Q: What does r2SCAN+U give for MgMn2GaO6 (P1)?
A: The phonon contribution to the Helmholtz free energy (T = 50 K) is 73 meV/atom, the phonon contribution to the Helmholtz free energy (T = 100 K) is 72 meV/atom, the phonon contribution to the Helmholtz free energy (T = 200 K) is 66 meV/atom, the phonon contribution to the Helmholtz free energy (T = 298 K) is 54 meV/atom, the phonon contribution to the Helmholtz free energy (T = 600 K) is -19 meV/atom and the phonon contribution to the Helmholtz free energy (T = 1000 K) is -171 meV/atom.

Q: What does r2SCAN+U give for Mg₃MnO₄ (Pmmm)?
A: The phonon contribution to the Helmholtz free energy (T = 50 K) is 67 meV/atom, the phonon contribution to the Helmholtz free energy (T = 100 K) is 67 meV/atom, the phonon contribution to the Helmholtz free energy (T = 200 K) is 61 meV/atom, the phonon contribution to the Helmholtz free energy (T = 298 K) is 48 meV/atom, the phonon contribution to the Helmholtz free energy (T = 600 K) is -27 meV/atom and the phonon contribution to the Helmholtz free energy (T = 1000 K) is -183 meV/atom.

Q: What does r2SCAN+rVV10 give for Hf₂S₃Se (P-3m1)?
A: The phonon contribution to the Helmholtz free energy (T = 50 K) is 36 meV/atom, the phonon contribution to the Helmholtz free energy (T = 100 K) is 32 meV/atom, the phonon contribution to the Helmholtz free energy (T = 200 K) is 14 meV/atom, the phonon contribution to the Helmholtz free energy (T = 298 K) is -14 meV/atom, the phonon contribution to the Helmholtz free energy (T = 600 K) is -142 meV/atom and the phonon contribution to the Helmholtz free energy (T = 1000 K) is -370 meV/atom.

Task: estimate the r2SCAN+rVV10 result for GeMg₂Se₄ (I-42m).
Answer: phonon contribution to the Helmholtz free energy (T = 50 K) 32 meV/atom, phonon contribution to the Helmholtz free energy (T = 100 K) 27 meV/atom, phonon contribution to the Helmholtz free energy (T = 200 K) 7 meV/atom, phonon contribution to the Helmholtz free energy (T = 298 K) -24 meV/atom, phonon contribution to the Helmholtz free energy (T = 600 K) -162 meV/atom and phonon contribution to the Helmholtz free energy (T = 1000 K) -404 meV/atom

Task: estimate the r2SCAN result for GeNa₅P₃ (P2₁/c).
Answer: phonon contribution to the Helmholtz free energy (T = 50 K) 33 meV/atom, phonon contribution to the Helmholtz free energy (T = 100 K) 29 meV/atom, phonon contribution to the Helmholtz free energy (T = 200 K) 11 meV/atom, phonon contribution to the Helmholtz free energy (T = 298 K) -17 meV/atom, phonon contribution to the Helmholtz free energy (T = 600 K) -147 meV/atom and phonon contribution to the Helmholtz free energy (T = 1000 K) -379 meV/atom

Q: What does r2SCAN+rVV10 give for PdSe₃Sn (C2/m)?
A: The phonon contribution to the Helmholtz free energy (T = 50 K) is 26 meV/atom, the phonon contribution to the Helmholtz free energy (T = 100 K) is 20 meV/atom, the phonon contribution to the Helmholtz free energy (T = 200 K) is -3 meV/atom, the phonon contribution to the Helmholtz free energy (T = 298 K) is -38 meV/atom, the phonon contribution to the Helmholtz free energy (T = 600 K) is -189 meV/atom and the phonon contribution to the Helmholtz free energy (T = 1000 K) is -447 meV/atom.

Task: estimate the r2SCAN result for AuNa₃S₂ (R-3c).
Answer: phonon contribution to the Helmholtz free energy (T = 50 K) 29 meV/atom, phonon contribution to the Helmholtz free energy (T = 100 K) 25 meV/atom, phonon contribution to the Helmholtz free energy (T = 200 K) 4 meV/atom, phonon contribution to the Helmholtz free energy (T = 298 K) -28 meV/atom, phonon contribution to the Helmholtz free energy (T = 600 K) -168 meV/atom and phonon contribution to the Helmholtz free energy (T = 1000 K) -413 meV/atom

Q: What does r2SCAN give for TaB (Cmcm)?
A: The phonon contribution to the Helmholtz free energy (T = 50 K) is 70 meV/atom, the phonon contribution to the Helmholtz free energy (T = 100 K) is 69 meV/atom, the phonon contribution to the Helmholtz free energy (T = 200 K) is 60 meV/atom, the phonon contribution to the Helmholtz free energy (T = 298 K) is 45 meV/atom, the phonon contribution to the Helmholtz free energy (T = 600 K) is -38 meV/atom and the phonon contribution to the Helmholtz free energy (T = 1000 K) is -202 meV/atom.

Q: What does r2SCAN+rVV10 give for PPdS (Pbcn)?
A: The phonon contribution to the Helmholtz free energy (T = 50 K) is 50 meV/atom, the phonon contribution to the Helmholtz free energy (T = 100 K) is 48 meV/atom, the phonon contribution to the Helmholtz free energy (T = 200 K) is 35 meV/atom, the phonon contribution to the Helmholtz free energy (T = 298 K) is 14 meV/atom, the phonon contribution to the Helmholtz free energy (T = 600 K) is -90 meV/atom and the phonon contribution to the Helmholtz free energy (T = 1000 K) is -285 meV/atom.

Q: What does r2SCAN give for Na2Ti3O7-type Li₂O₇Ti₃?
A: The phonon contribution to the Helmholtz free energy (T = 50 K) is 74 meV/atom, the phonon contribution to the Helmholtz free energy (T = 100 K) is 73 meV/atom, the phonon contribution to the Helmholtz free energy (T = 200 K) is 67 meV/atom, the phonon contribution to the Helmholtz free energy (T = 298 K) is 54 meV/atom, the phonon contribution to the Helmholtz free energy (T = 600 K) is -20 meV/atom and the phonon contribution to the Helmholtz free energy (T = 1000 K) is -173 meV/atom.

Q: What does r2SCAN give for Zr5C4N (R-3m)?
A: The phonon contribution to the Helmholtz free energy (T = 50 K) is 68 meV/atom, the phonon contribution to the Helmholtz free energy (T = 100 K) is 67 meV/atom, the phonon contribution to the Helmholtz free energy (T = 200 K) is 60 meV/atom, the phonon contribution to the Helmholtz free energy (T = 298 K) is 46 meV/atom, the phonon contribution to the Helmholtz free energy (T = 600 K) is -34 meV/atom and the phonon contribution to the Helmholtz free energy (T = 1000 K) is -194 meV/atom.

Task: estimate the r2SCAN result for InMoO₆Sb (P4₂nm).
Answer: phonon contribution to the Helmholtz free energy (T = 50 K) 69 meV/atom, phonon contribution to the Helmholtz free energy (T = 100 K) 68 meV/atom, phonon contribution to the Helmholtz free energy (T = 200 K) 60 meV/atom, phonon contribution to the Helmholtz free energy (T = 298 K) 45 meV/atom, phonon contribution to the Helmholtz free energy (T = 600 K) -37 meV/atom and phonon contribution to the Helmholtz free energy (T = 1000 K) -200 meV/atom

Q: What does r2SCAN give for KO₃Sb (R-3)?
A: The phonon contribution to the Helmholtz free energy (T = 50 K) is 64 meV/atom, the phonon contribution to the Helmholtz free energy (T = 100 K) is 63 meV/atom, the phonon contribution to the Helmholtz free energy (T = 200 K) is 52 meV/atom, the phonon contribution to the Helmholtz free energy (T = 298 K) is 34 meV/atom, the phonon contribution to the Helmholtz free energy (T = 600 K) is -57 meV/atom and the phonon contribution to the Helmholtz free energy (T = 1000 K) is -233 meV/atom.

Q: What does r2SCAN+rVV10 give for F₂NiS₆ (C2/m)?
A: The phonon contribution to the Helmholtz free energy (T = 50 K) is 48 meV/atom, the phonon contribution to the Helmholtz free energy (T = 100 K) is 45 meV/atom, the phonon contribution to the Helmholtz free energy (T = 200 K) is 30 meV/atom, the phonon contribution to the Helmholtz free energy (T = 298 K) is 6 meV/atom, the phonon contribution to the Helmholtz free energy (T = 600 K) is -107 meV/atom and the phonon contribution to the Helmholtz free energy (T = 1000 K) is -313 meV/atom.

Task: estimate the r2SCAN+U result for Ba₂CeO₆Sb (C2/m).
Answer: phonon contribution to the Helmholtz free energy (T = 50 K) 51 meV/atom, phonon contribution to the Helmholtz free energy (T = 100 K) 48 meV/atom, phonon contribution to the Helmholtz free energy (T = 200 K) 34 meV/atom, phonon contribution to the Helmholtz free energy (T = 298 K) 10 meV/atom, phonon contribution to the Helmholtz free energy (T = 600 K) -100 meV/atom and phonon contribution to the Helmholtz free energy (T = 1000 K) -303 meV/atom

Q: What does r2SCAN give for Zn4P6N12Te (I-43m)?
A: The phonon contribution to the Helmholtz free energy (T = 50 K) is 100 meV/atom, the phonon contribution to the Helmholtz free energy (T = 100 K) is 99 meV/atom, the phonon contribution to the Helmholtz free energy (T = 200 K) is 93 meV/atom, the phonon contribution to the Helmholtz free energy (T = 298 K) is 81 meV/atom, the phonon contribution to the Helmholtz free energy (T = 600 K) is 16 meV/atom and the phonon contribution to the Helmholtz free energy (T = 1000 K) is -121 meV/atom.